Calculated properties

Rh12Y2P7 [#147] by r2SCAN meta-GGA -> ħω_p 2.31 eV, Fermi-surface rms average of vF 2.22 ×10⁵ m/s, product of electrical resistivity ρ and carrier mean free path λ 23.6 ×10⁻¹⁶ Ω m², min. plasma freq. 1.90 eV, Drude plasma energy (maximum over directions) 2.97 eV, product of resistivity and electron mean free path along the most favourable axis 14.6 ×10⁻¹⁶ Ω m²
PtYLiGe2 [#119] by r2SCAN meta-GGA -> ħω_p 4.43 eV, Fermi-surface rms average of vF 6.79 ×10⁵ m/s, product of electrical resistivity ρ and carrier mean free path λ 17.7 ×10⁻¹⁶ Ω m², min. plasma freq. 4.36 eV, Drude plasma energy (maximum over directions) 4.55 eV, product of resistivity and electron mean free path along the most favourable axis 15.4 ×10⁻¹⁶ Ω m²
Al2Ag3Mg3 [#71] by r2SCAN meta-GGA -> ħω_p 7.11 eV, Fermi-surface rms average of vF 11.1 ×10⁵ m/s, product of electrical resistivity ρ and carrier mean free path λ 11.3 ×10⁻¹⁶ Ω m², min. plasma freq. 6.75 eV, Drude plasma energy (maximum over directions) 7.66 eV, product of resistivity and electron mean free path along the most favourable axis 9.98 ×10⁻¹⁶ Ω m²
ScTa2Pt9 [P4/mmm] by r2SCAN meta-GGA -> ħω_p 2.44 eV, Fermi-surface rms average of vF 2.44 ×10⁵ m/s, product of electrical resistivity ρ and carrier mean free path λ 22.9 ×10⁻¹⁶ Ω m², min. plasma freq. 1.73 eV, Drude plasma energy (maximum over directions) 2.72 eV, product of resistivity and electron mean free path along the most favourable axis 17.9 ×10⁻¹⁶ Ω m²
ScMgNiZn [F-43m] by r2SCAN meta-GGA -> ħω_p 5.54 eV, Fermi-surface rms average of vF 5.71 ×10⁵ m/s, product of electrical resistivity ρ and carrier mean free path λ 9.38 ×10⁻¹⁶ Ω m²
Rh4TiLa2Ge3 [#115] by r2SCAN meta-GGA -> ħω_p 2.82 eV, Fermi-surface rms average of vF 3.34 ×10⁵ m/s, product of electrical resistivity ρ and carrier mean free path λ 21.7 ×10⁻¹⁶ Ω m², min. plasma freq. 1.77 eV, Drude plasma energy (maximum over directions) 3.23 eV, product of resistivity and electron mean free path along the most favourable axis 16.7 ×10⁻¹⁶ Ω m²
FeSr3Sb2O9 [#12] by r2SCAN+U -> ħω_p 0.66 eV, Fermi-surface rms average of vF 1.91 ×10⁵ m/s, product of electrical resistivity ρ and carrier mean free path λ 422 ×10⁻¹⁶ Ω m², min. plasma freq. 0.57 eV, Drude plasma energy (maximum over directions) 0.71 eV, product of resistivity and electron mean free path along the most favourable axis 265 ×10⁻¹⁶ Ω m²
InAuLaCa [#216] by r2SCAN meta-GGA -> ħω_p 4.67 eV, Fermi-surface rms average of vF 5.73 ×10⁵ m/s, product of electrical resistivity ρ and carrier mean free path λ 14.5 ×10⁻¹⁶ Ω m²
TaWRh6 [P4/mmm] by r2SCAN meta-GGA -> ħω_p 5.21 eV, Fermi-surface rms average of vF 5.32 ×10⁵ m/s, product of electrical resistivity ρ and carrier mean free path λ 10.2 ×10⁻¹⁶ Ω m², min. plasma freq. 4.93 eV, Drude plasma energy (maximum over directions) 5.34 eV, product of resistivity and electron mean free path along the most favourable axis 9.78 ×10⁻¹⁶ Ω m²
Ba3Cu2RuO9 [C2/m] by r2SCAN+U -> ħω_p 0.89 eV, Fermi-surface rms average of vF 1.04 ×10⁵ m/s, product of electrical resistivity ρ and carrier mean free path λ 70.9 ×10⁻¹⁶ Ω m², min. plasma freq. 0.23 eV, Drude plasma energy (maximum over directions) 1.38 eV, product of resistivity and electron mean free path along the most favourable axis 32.9 ×10⁻¹⁶ Ω m²
SnRh2Sr2 [#43] by r2SCAN meta-GGA -> ħω_p 2.35 eV, Fermi-surface rms average of vF 2.90 ×10⁵ m/s, product of electrical resistivity ρ and carrier mean free path λ 28.8 ×10⁻¹⁶ Ω m², min. plasma freq. 1.66 eV, Drude plasma energy (maximum over directions) 2.96 eV, product of resistivity and electron mean free path along the most favourable axis 20.3 ×10⁻¹⁶ Ω m²
RhLaPO [#129] by r2SCAN meta-GGA -> ħω_p 3.42 eV, Fermi-surface rms average of vF 5.02 ×10⁵ m/s, product of electrical resistivity ρ and carrier mean free path λ 21.9 ×10⁻¹⁶ Ω m², min. plasma freq. 0.28 eV, Drude plasma energy (maximum over directions) 4.18 eV, product of resistivity and electron mean free path along the most favourable axis 14.7 ×10⁻¹⁶ Ω m²